Computed values

We ran r²SCAN on La4Rh3Ga in Pmm2 and found that its (ρλ)_max (worst transport axis) is 34.5 ×10⁻¹⁶ Ω m².
When BaSnAs2 in I4/mcm, tetragonal is calculated with HSE, the calculated electronic band gap is 0.28 eV.